* InGaZnO4 in a low-density amorphous state at 4.75 g/cm³, O atom (bonded to 4 Zn; 2.68 Å from the defect) at an O vacancy (charge 0; the missing O was bonded to 2 In and 1 Zn; nearest metals In at 2.1 Å, In at 2.2 Å, Zn at 2.5 Å, Zn at 2.8 Å and Zn at 3.6 Å): HSE06 on r²SCAN geometries (remark: such values missed their lab check; a learned potential made the glass; the sign means little, as η is near 1) nuclear quadrupole coupling constant C_Q of ¹⁷O 2.32 MHz